Relaxed structures from a DFT study of an O vacancy holding one H in amorphous In-Si oxide (In:Si = 14:1)

They can include metastable forms and reference structures, such as a clean host or a free molecule. Learned potentials proposed many of the starting structures, and made any amorphous part.

A periodic cell (HIn56O91Si4, charge +1), relaxed in r2SCAN:
152
Lattice="12.6699 0 0 0 12.6699 0 0 0 12.6699" pbc="T T T"
In 10.851 3.791 0.064
O 8.597 10.901 0.108
In 1.611 3.787 0.194
In 2.954 7.503 0.166
O 7.408 4.312 0.315
In 5.204 4.441 0.264
O 10.873 1.698 0.357
O 12.503 4.888 0.711
O 8.261 7.049 0.679
O 3.147 10.118 0.73
In 7.915 9.06 0.869
O 8.051 1.98 1.107
O 4.088 5.992 1.177
O 12.393 9.953 1.191
In 10.602 11.169 1.412
O 5.101 2.734 1.466
In 1.462 11.024 1.713
In 4.916 9.943 1.843
O 12.642 12.577 1.811
O 9.855 4.108 1.939
O 1.716 7.401 1.855
In 12.365 7.994 1.867
O 1.643 2.828 2.014
In 8.075 5.339 1.983
In 9.904 1.769 2.34
O 9.604 9.491 2.317
O 2.661 0.334 2.64
O 10.991 6.708 2.629
O 6.866 9.609 2.6
O 9.525 12.394 2.598
In 6.742 2.194 2.675
In 3.522 2.347 2.727
O 4.973 11.718 2.934
In 3.193 6.374 3.019
O 4.439 8.178 3.077
In 11.538 4.743 3.168
In 0.599 1.321 3.26
O 11.598 2.585 3.409
O 6.993 4.139 3.509
O 7.874 6.753 3.463
O 2.614 10.624 3.496
In 8.357 10.842 3.647
Si 3.543 12.002 3.591
O 3.631 4.383 3.688
In 9.624 7.847 3.705
O 0.024 9.025 3.772
O 8.508 1.911 3.963
O 0.629 5.563 4.029
O 5.219 1.843 4.057
In 6.425 8.106 4.146
In 3.317 9.095 4.741
O 1.957 2.124 4.755
O 0.4 12.439 4.82
O 8.221 9.058 4.919
O 7.373 12.185 4.859
In 5.264 3.803 5.001
In 8.667 3.762 4.96
In 1.863 4.187 4.978
O 10.25 5.081 4.989
O 2.685 7.092 5.081
In 0.419 7.45 5.085
In 12.197 10.602 5.107
O 10.079 11.164 5.062
O 3.64 12.433 5.155
O 5.286 9.499 5.262
O 10.765 8.016 5.44
In 5.656 0.327 5.679
In 9.062 0.512 5.665
O 5.75 6.667 5.718
O 1.461 9.471 5.96
In 1.768 0.463 6.21
O 9.779 2.444 6.243
O 6.993 4.329 6.183
O 3.555 4.617 6.307
In 9.585 9.591 6.474
O 5.113 2.261 6.63
O 0.635 3.988 6.658
In 10.39 6.308 6.71
Si 6.74 5.84 6.769
In 11.629 2.832 6.872
In 3.902 6.64 6.963
O 12.556 6.896 7.019
H 10.232 0.035 7.103
O 8.155 6.545 7.088
O 7.543 0.823 7.197
In 5.829 9.612 7.204
O 11.607 10.349 7.209
O 3.586 8.854 7.343
Si 2.209 9.784 7.386
O 5.471 11.64 7.417
O 2.398 11.376 7.49
O 0.005 1.141 7.655
In 3.419 3.139 7.722
O 7.97 10.015 7.75
O 2.687 1.261 7.897
O 5.727 5.754 8.039
O 11.009 4.598 8.134
O 10.06 7.969 8.086
In 6.477 2.31 8.219
In 0.614 5.337 8.292
In 12.004 8.576 8.491
In 11.353 12.133 8.477
In 7.35 11.996 8.641
O 2.727 6.229 8.673
O 1.339 9.278 8.664
In 3.914 12.331 8.73
O 7.798 3.672 8.915
In 8.116 7.932 8.896
O 6.07 8.376 8.867
O 1.788 3.713 9.186
O 4.724 3.418 9.319
O 5.678 0.756 9.428
O 9.411 12.205 9.544
In 1.13 1.691 9.61
In 9.57 4.432 9.644
O 0.166 6.891 9.667
In 6.46 4.925 9.914
In 2.248 7.899 9.899
O 11.415 10.053 9.95
O 3.969 10.66 10.029
O 8.303 6.085 10.084
O 11.891 0.703 10.175
In 3.32 4.82 10.341
O 7.067 10.867 10.353
O 2.855 0.634 10.456
In 5.496 9.335 10.637
O 8.681 8.622 10.846
In 9.419 10.514 10.804
In 4.631 1.759 11.076
O 3.91 8.054 11.098
In 9.943 0.869 11.193
O 10.785 5.294 11.209
O 5.082 5.619 11.183
O 6.335 2.936 11.427
O 9.201 3.095 11.422
O 7.907 0.994 11.565
O 0.628 2.409 11.63
O 1.964 5.696 11.741
In 12.641 6.418 11.723
In 9.5 6.935 11.737
O 1.233 8.361 11.712
In 12.5 9.911 11.722
In 3.263 11.541 11.761
O 3.493 3.367 11.953
O 11.006 11.69 12.092
In 6.824 11.938 12.146
O 1.211 11.567 12.159
O 4.926 0.04 12.344
Si 7.74 2.661 12.264
In 12.652 0.596 12.425
O 11.312 7.881 12.453
O 6.011 9.777 12.665

A periodic cell (HIn56O91Si4, charge +1), relaxed in HSE06:
152
Lattice="12.6699 0 0 0 12.6699 0 0 0 12.6699" pbc="T T T"
O 6.004 9.764 0
In 10.795 3.819 0.083
In 2.956 7.354 0.123
O 8.583 10.876 0.099
In 1.601 3.725 0.167
In 5.206 4.407 0.235
O 10.873 1.724 0.341
O 7.393 4.31 0.328
O 12.512 4.845 0.608
O 8.264 7.074 0.658
O 3.156 10.248 0.754
In 7.891 9.066 0.898
O 8.061 2 1.121
O 4.13 5.96 1.186
O 12.414 9.956 1.213
In 10.595 11.143 1.41
O 5.103 2.746 1.484
In 1.47 11.072 1.708
O 1.749 7.357 1.841
In 4.908 9.969 1.835
O 0.003 12.605 1.799
O 9.844 4.165 1.947
In 12.415 7.993 1.883
O 1.667 2.837 2.014
In 8.056 5.364 1.972
In 9.905 1.755 2.331
O 9.591 9.503 2.325
O 6.856 9.652 2.607
O 9.551 12.383 2.595
O 2.672 0.36 2.667
In 6.748 2.239 2.677
In 3.531 2.363 2.734
O 11.032 6.73 2.655
In 3.245 6.382 3.018
O 4.965 11.714 2.962
O 4.445 8.203 3.07
In 11.489 4.755 3.231
In 0.6 1.345 3.254
O 11.591 2.596 3.352
O 7.864 6.811 3.409
O 7.006 4.163 3.516
O 2.598 10.644 3.514
Si 3.537 12.012 3.605
O 3.627 4.396 3.713
In 9.63 7.858 3.694
In 8.364 10.863 3.66
O 0.015 9.016 3.808
O 8.514 1.923 3.95
O 5.229 1.872 4.06
O 0.588 5.548 4.074
In 6.428 8.142 4.144
In 3.31 9.099 4.727
O 1.917 2.137 4.769
O 0.397 12.44 4.829
O 8.225 9.08 4.901
O 7.384 12.214 4.869
In 5.267 3.811 5.007
In 8.658 3.753 4.965
In 1.85 4.19 4.991
O 10.202 5.099 4.998
O 2.69 7.095 5.065
In 0.416 7.44 5.096
In 12.201 10.608 5.129
O 10.083 11.176 5.088
O 3.646 12.454 5.163
O 5.265 9.473 5.289
O 10.733 8.01 5.443
In 5.658 0.334 5.671
In 9.065 0.522 5.68
O 5.742 6.668 5.689
O 1.478 9.457 5.967
In 1.77 0.459 6.201
O 9.815 2.437 6.203
O 6.993 4.352 6.171
O 3.545 4.596 6.316
In 9.582 9.585 6.465
O 5.162 2.257 6.635
O 0.591 4.013 6.654
Si 6.733 5.863 6.746
In 10.381 6.315 6.717
In 11.62 2.832 6.935
In 3.891 6.63 6.945
O 12.54 6.902 7.02
H 10.258 0.064 7.117
O 8.139 6.568 7.082
O 7.591 0.81 7.245
In 5.808 9.611 7.222
O 11.602 10.356 7.229
O 3.587 8.829 7.365
Si 2.218 9.764 7.393
O 5.484 11.641 7.409
O 2.41 11.354 7.492
O 0.018 1.157 7.688
In 3.451 3.108 7.713
O 7.963 10.003 7.726
O 2.71 1.243 7.864
O 5.712 5.784 8.008
O 10.966 4.596 8.145
O 10.062 7.973 8.08
In 6.498 2.284 8.242
In 0.628 5.343 8.278
In 11.996 8.577 8.506
In 11.341 12.143 8.485
In 7.363 11.962 8.639
O 2.72 6.218 8.662
O 1.34 9.248 8.661
In 3.924 12.314 8.719
O 7.77 3.686 8.929
In 8.118 7.953 8.888
O 6.08 8.4 8.886
O 1.795 3.689 9.156
O 4.735 3.415 9.303
O 5.676 0.747 9.422
In 1.142 1.67 9.6
O 9.41 12.175 9.566
In 9.533 4.459 9.657
O 0.163 6.864 9.662
In 6.435 4.971 9.868
In 2.249 7.878 9.895
O 11.448 10.022 9.994
O 3.967 10.663 10.036
O 8.272 6.109 10.076
O 11.852 0.708 10.168
In 3.307 4.77 10.319
O 7.046 10.856 10.345
O 2.872 0.624 10.42
In 5.474 9.338 10.648
O 8.736 8.633 10.802
In 9.461 10.513 10.83
In 4.642 1.739 11.066
O 3.895 8.052 11.107
In 9.935 0.876 11.196
O 10.733 5.313 11.217
O 5.054 5.584 11.161
O 9.184 3.1 11.422
O 6.326 2.912 11.453
O 7.919 0.988 11.595
O 0.694 2.321 11.61
O 1.968 5.649 11.716
In 12.633 6.387 11.708
In 9.508 6.971 11.732
O 1.247 8.307 11.715
In 12.536 9.867 11.748
In 3.251 11.563 11.745
O 3.494 3.337 11.938
O 1.192 11.554 12.122
O 10.991 11.692 12.114
In 6.827 11.927 12.118
O 4.938 0.03 12.317
Si 7.736 2.661 12.275
In 12.624 0.568 12.408
O 11.344 7.864 12.472
